LDA gives the titanium palladium nickel silicide TiPdNi₂Si₄ (space group #6) (-2% biaxial strain in the (001) plane) a V/N of 12.9 A^3/atom. LDA predicts that the indium niobium sulfide InNbS₄ (space group #166) (at 5 GPa) has a V/N of 18.5 A^3/atom.